Computed values

Task: estimate the r2SCAN+U result for cubic Pu$_3$F$_8$ [Pm$\bar{3}$m].
Answer: volume-normalised absorption cross-section of a small spherical particle in water over 400–700 nm 2.3 μm²/μm³ and volume-normalised absorption cross-section of a small spherical particle in water over 700–1350 nm 1.1 μm²/μm³

Q: What does r2SCAN meta-GGA give for orthorhombic Zr$_4$SnC$_2$ [Cmcm]?
A: The volume-normalised absorption cross-section of a small spherical particle in water over 400–700 nm is 13 μm²/μm³ and the volume-normalised absorption cross-section of a small spherical particle in water over 700–1350 nm is 6.8 μm²/μm³.

Task: estimate the r2SCAN+rVV10 result for La4SbTe3 [I4/mmm].
Answer: volume-normalised absorption cross-section of a small spherical particle in water over 400–700 nm 13 μm²/μm³ and volume-normalised absorption cross-section of a small spherical particle in water over 700–1350 nm 22 μm²/μm³

Task: estimate the r2SCAN meta-GGA result for monoclinic LaTaSe$_3$ [C2/m].
Answer: volume-normalised absorption cross-section of a small spherical particle in water over 400–700 nm 6.5 μm²/μm³ and volume-normalised absorption cross-section of a small spherical particle in water over 700–1350 nm 3.9 μm²/μm³

Q: What does r2SCAN meta-GGA give for trigonal Li$_2$ZrP$_2$ [P$\bar{3}$m1]?
A: The volume-normalised absorption cross-section of a small spherical particle in water over 400–700 nm is 17 μm²/μm³ and the volume-normalised absorption cross-section of a small spherical particle in water over 700–1350 nm is 3.3 μm²/μm³.

Task: estimate the r2SCAN+rVV10 result for rhombohedral La$_2$PtP [R$\bar{3}$m].
Answer: volume-normalised absorption cross-section of a small spherical particle in water over 400–700 nm 8.1 μm²/μm³ and volume-normalised absorption cross-section of a small spherical particle in water over 700–1350 nm 8.9 μm²/μm³

Task: estimate the r2SCAN meta-GGA result for monoclinic Sr$_3$Pt$_2$Sn$_4$ [C2/m].
Answer: volume-normalised absorption cross-section of a small spherical particle in water over 400–700 nm 17 μm²/μm³ and volume-normalised absorption cross-section of a small spherical particle in water over 700–1350 nm 5.7 μm²/μm³

Q: What does r2SCAN meta-GGA give for tetragonal La$_2$Ag$_3$GaAl$_4$ [P$\bar{4}$m2]?
A: The volume-normalised absorption cross-section of a small spherical particle in water over 400–700 nm is 18 μm²/μm³ and the volume-normalised absorption cross-section of a small spherical particle in water over 700–1350 nm is 6.8 μm²/μm³.

Q: What does r2SCAN meta-GGA give for Zr3PtCu2Al3 [P-62m]?
A: The volume-normalised absorption cross-section of a small spherical particle in water over 400–700 nm is 15 μm²/μm³ and the volume-normalised absorption cross-section of a small spherical particle in water over 700–1350 nm is 5.0 μm²/μm³.

Task: estimate the r2SCAN meta-GGA result for SrAgGa [C2/m].
Answer: volume-normalised absorption cross-section of a small spherical particle in water over 400–700 nm 25 μm²/μm³ and volume-normalised absorption cross-section of a small spherical particle in water over 700–1350 nm 4.8 μm²/μm³

Task: estimate the r2SCAN meta-GGA result for cubic NiSnGe [F$\bar{4}$3m].
Answer: volume-normalised absorption cross-section of a small spherical particle in water over 400–700 nm 13 μm²/μm³ and volume-normalised absorption cross-section of a small spherical particle in water over 700–1350 nm 5.0 μm²/μm³

Q: What does r2SCAN meta-GGA give for tetragonal Mn$_2$Al [I4/mmm]?
A: The volume-normalised absorption cross-section of a small spherical particle in water over 400–700 nm is 14 μm²/μm³ and the volume-normalised absorption cross-section of a small spherical particle in water over 700–1350 nm is 4.7 μm²/μm³.

Task: estimate the r2SCAN meta-GGA result for cubic NbV$_2$ [Fd$\bar{3}$m].
Answer: volume-normalised absorption cross-section of a small spherical particle in water over 400–700 nm 9.8 μm²/μm³ and volume-normalised absorption cross-section of a small spherical particle in water over 700–1350 nm 3.1 μm²/μm³

Q: What does r2SCAN meta-GGA give for YPt4CuGa2 [R-3m]?
A: The volume-normalised absorption cross-section of a small spherical particle in water over 400–700 nm is 19 μm²/μm³ and the volume-normalised absorption cross-section of a small spherical particle in water over 700–1350 nm is 4.0 μm²/μm³.

Q: What does r2SCAN meta-GGA give for orthorhombic Sc$_2$Ni$_3$Ge$_4$ [Cmce]?
A: The volume-normalised absorption cross-section of a small spherical particle in water over 400–700 nm is 15 μm²/μm³ and the volume-normalised absorption cross-section of a small spherical particle in water over 700–1350 nm is 5.1 μm²/μm³.

Task: estimate the r2SCAN meta-GGA result for orthorhombic ZrTi$_2$O [Cmmm].
Answer: volume-normalised absorption cross-section of a small spherical particle in water over 400–700 nm 14 μm²/μm³ and volume-normalised absorption cross-section of a small spherical particle in water over 700–1350 nm 4.2 μm²/μm³

Q: What does r2SCAN meta-GGA give for rhombohedral Ca$_3$Pd$_2$Au$_7$ [R$\bar{3}$m]?
A: The volume-normalised absorption cross-section of a small spherical particle in water over 400–700 nm is 26 μm²/μm³ and the volume-normalised absorption cross-section of a small spherical particle in water over 700–1350 nm is 5.5 μm²/μm³.

Q: What does r2SCAN meta-GGA give for tetragonal V$_2$MnRu$_5$ [I4/mmm]?
A: The volume-normalised absorption cross-section of a small spherical particle in water over 400–700 nm is 7.5 μm²/μm³ and the volume-normalised absorption cross-section of a small spherical particle in water over 700–1350 nm is 2.7 μm²/μm³.

Task: estimate the r2SCAN meta-GGA result for monoclinic Sc$_6$CSe$_5$ [C2/m].
Answer: volume-normalised absorption cross-section of a small spherical particle in water over 400–700 nm 13 μm²/μm³ and volume-normalised absorption cross-section of a small spherical particle in water over 700–1350 nm 15 μm²/μm³

Q: What does r2SCAN meta-GGA give for hexagonal ScPt$_3$Ga$_2$ [P6$_3$/mmc]?
A: The volume-normalised absorption cross-section of a small spherical particle in water over 400–700 nm is 15 μm²/μm³ and the volume-normalised absorption cross-section of a small spherical particle in water over 700–1350 nm is 6.5 μm²/μm³.

Task: estimate the r2SCAN meta-GGA result for tetragonal ordered In$_{2.5}$Ga$_{0.5}$Sn$_2$ [P4/mmm].
Answer: volume-normalised absorption cross-section of a small spherical particle in water over 400–700 nm 4.8 μm²/μm³ and volume-normalised absorption cross-section of a small spherical particle in water over 700–1350 nm 1.0 μm²/μm³

Q: What does r2SCAN meta-GGA give for cubic LaPd$_3$Rh$_4$O$_{12}$ [Im$\bar{3}$]?
A: The volume-normalised absorption cross-section of a small spherical particle in water over 400–700 nm is 12 μm²/μm³ and the volume-normalised absorption cross-section of a small spherical particle in water over 700–1350 nm is 5.3 μm²/μm³.

Q: What does r2SCAN meta-GGA give for tetragonal Th$_3$Si$_2$ [P4/mbm]?
A: The volume-normalised absorption cross-section of a small spherical particle in water over 400–700 nm is 15 μm²/μm³ and the volume-normalised absorption cross-section of a small spherical particle in water over 700–1350 nm is 3.6 μm²/μm³.

Q: What does r2SCAN meta-GGA give for rhombohedral RhPd$_2$AuIn$_4$ [R$\bar{3}$m]?
A: The volume-normalised absorption cross-section of a small spherical particle in water over 400–700 nm is 23 μm²/μm³ and the volume-normalised absorption cross-section of a small spherical particle in water over 700–1350 nm is 5.7 μm²/μm³.

Task: estimate the r2SCAN meta-GGA result for tetragonal Ba$_2$PdAg$_3$Sn$_4$ [P$\bar{4}$m2].
Answer: volume-normalised absorption cross-section of a small spherical particle in water over 400–700 nm 27 μm²/μm³ and volume-normalised absorption cross-section of a small spherical particle in water over 700–1350 nm 5.9 μm²/μm³

Task: estimate the r2SCAN meta-GGA result for monoclinic Cu$_3$Sn$_4$ [C2/m].
Answer: volume-normalised absorption cross-section of a small spherical particle in water over 400–700 nm 10 μm²/μm³ and volume-normalised absorption cross-section of a small spherical particle in water over 700–1350 nm 2.1 μm²/μm³

Q: What does r2SCAN meta-GGA give for Ag3SnSb [P21/m]?
A: The volume-normalised absorption cross-section of a small spherical particle in water over 400–700 nm is 16 μm²/μm³ and the volume-normalised absorption cross-section of a small spherical particle in water over 700–1350 nm is 3.0 μm²/μm³.

Task: estimate the r2SCAN meta-GGA result for tetragonal YIrGe [P4/nmm].
Answer: volume-normalised absorption cross-section of a small spherical particle in water over 400–700 nm 13 μm²/μm³ and volume-normalised absorption cross-section of a small spherical particle in water over 700–1350 nm 5.9 μm²/μm³

Q: What does r2SCAN meta-GGA give for orthorhombic Hf$_2$ZnGa$_3$ [Cmmm]?
A: The volume-normalised absorption cross-section of a small spherical particle in water over 400–700 nm is 11 μm²/μm³ and the volume-normalised absorption cross-section of a small spherical particle in water over 700–1350 nm is 5.4 μm²/μm³.

Task: estimate the r2SCAN meta-GGA result for La2TiPt3Ga4 [P-4m2].
Answer: volume-normalised absorption cross-section of a small spherical particle in water over 400–700 nm 20 μm²/μm³ and volume-normalised absorption cross-section of a small spherical particle in water over 700–1350 nm 5.0 μm²/μm³

Task: estimate the r2SCAN meta-GGA result for hexagonal TiRhGa [P6$_3$/mmc].
Answer: volume-normalised absorption cross-section of a small spherical particle in water over 400–700 nm 15 μm²/μm³ and volume-normalised absorption cross-section of a small spherical particle in water over 700–1350 nm 4.9 μm²/μm³

Q: What does r2SCAN+rVV10 give for monoclinic AgTe$_2$S [Cm]?
A: The volume-normalised absorption cross-section of a small spherical particle in water over 400–700 nm is 13 μm²/μm³ and the volume-normalised absorption cross-section of a small spherical particle in water over 700–1350 nm is 3.3 μm²/μm³.